DFT results

According to r2SCAN, Sb₂F₇ in P2₁/m has a density of 4.47 g/cm³, an energy above competing phases of -9 meV/atom and a cohesive energy of 3.74 eV/atom.
According to r2SCAN, SrPbGeO₅ in C2/c has a density of 6.46 g/cm³, an energy above competing phases of -15 meV/atom and a cohesive energy of 4.79 eV/atom.
At the r²SCAN+U+rVV10 level, Ni(ClO₄)₂ in R3̄ shows a density of 3.15 g/cm³ and an energy above competing phases of 66 meV/atom.
According to r2SCAN, Ta₂Ge in I4/mcm has a density of 14.39 g/cm³, an energy above competing phases of 60 meV/atom, a cohesive energy of 6.88 eV/atom and a states at Fermi level of 0.58 per eV per atom.
At the r²SCAN+rVV10 level, Y₃ThBi₄ in Cmmm shows a density of 8.69 g/cm³, an energy above competing phases of 1 meV/atom, a cohesive energy of 4.73 eV/atom and a states at Fermi level of 0.29 per eV per atom.
At the r2SCAN level, Fe₃In₃Si₂ in P1̄ shows a density of 7.22 g/cm³, an energy above competing phases of 330 meV/atom, a cohesive energy of 3.64 eV/atom and a states at Fermi level of 0.29 per eV per atom.
According to r2SCAN, LiBSe2 in I-42d has a density of 4.10 g/cm³, an energy above competing phases of 10 meV/atom and a cohesive energy of 3.87 eV/atom.
According to r²SCAN+rVV10, Tl2ZrBr6 in R-3 has a density of 5.69 g/cm³, an energy above competing phases of 5 meV/atom and a cohesive energy of 3.53 eV/atom.
At the r2SCAN level, Tl₂ZrTe₃ in P2₁/m shows a density of 7.13 g/cm³, an energy above competing phases of -10 meV/atom and a cohesive energy of 3.51 eV/atom.
According to r2SCAN, CaSiTeO6 in P312 has a density of 4.55 g/cm³, an energy above competing phases of 10 meV/atom and a cohesive energy of 5.20 eV/atom.
At the r2SCAN level, HfCo₃ in Pm3̄m shows a density of 11.61 g/cm³, an energy above competing phases of 156 meV/atom, a cohesive energy of 5.22 eV/atom and a states at Fermi level of 1.04 per eV per atom.
At the r2SCAN level, Ta₂TcOs in Fm3̄m shows a density of 16.98 g/cm³, an energy above competing phases of 11 meV/atom, a cohesive energy of 8.06 eV/atom and a states at Fermi level of 0.52 per eV per atom.
According to r²SCAN+rVV10, RhAl31Sb8As24 in R3m has a density of 3.98 g/cm³, an energy above competing phases of 85 meV/atom and a cohesive energy of 3.85 eV/atom.
At the r2SCAN level, LiMgPdSn-type VFeCoSi shows a density of 7.27 g/cm³, an energy above competing phases of 33 meV/atom, a cohesive energy of 5.10 eV/atom and a states at Fermi level of 0.29 per eV per atom.
At the r2SCAN level, argyrodite Ag₇PS₆ shows a density of 5.72 g/cm³, an energy above competing phases of -13 meV/atom and a cohesive energy of 3.16 eV/atom.
According to r2SCAN, YWN₂ in Pnma has a density of 10.43 g/cm³, a cohesive energy of 6.67 eV/atom and a states at Fermi level of 0.06 per eV per atom.
According to r2SCAN, Ba₂MgCu₂ in Immm has a density of 4.77 g/cm³, a cohesive energy of 2.69 eV/atom and a states at Fermi level of 0.51 per eV per atom.
According to r2SCAN, GdPt2In5Sn2 in I4/mmm has a density of 9.76 g/cm³, an energy above competing phases of 35 meV/atom, a cohesive energy of 3.92 eV/atom and a states at Fermi level of 0.34 per eV per atom.
According to r2SCAN, Zn₃As₂ in P4₂/nmc has a density of 5.66 g/cm³, an energy above competing phases of -61 meV/atom and a cohesive energy of 2.25 eV/atom. Measurements on it find a density of 5.578 g/cm³ (D5_9, tetragonal).
At the PBEsol level, Mg2IrSn in P63/mmc shows a density of 7.86 g/cm³, an energy above competing phases of -89 meV/atom and a states at Fermi level of 0.38 per eV per atom.
According to r2SCAN, Cu₂BeSnTe₄ in I4̄2m has a density of 5.88 g/cm³, an energy above competing phases of 23 meV/atom and a cohesive energy of 3.22 eV/atom.
According to r2SCAN, Tb₂NiAs₂ in P6₃/mmc has a density of 8.44 g/cm³, an energy above competing phases of 28 meV/atom and a states at Fermi level of 0.23 per eV per atom.
At the r2SCAN level, Ge-II (NSP calculation) shows a density of 6.46 g/cm³, a cohesive energy of 3.52 eV/atom and a states at Fermi level of 0.356 per eV per atom. Experiment gives Ge (Fd-3m) a cohesive energy of 377 kJ/mol (atomisation enthalpy). Experiment gives Ge (diamond, Fd-3m) a density of 5.32 g/cm³ (298 K).
At the r2SCAN level, ScAsS in Pnma shows a density of 4.62 g/cm³, an energy above competing phases of 55 meV/atom, a cohesive energy of 4.80 eV/atom and a states at Fermi level of 0.01 per eV per atom.